First-principles data

| Formula | Symmetry | System | Theory | Surface formation energy [J m-2] |
|---|---|---|---|---|
| Cs2As3 | No. 70 | (101)-oriented surface | DFT (r2SCAN) | 0.13 |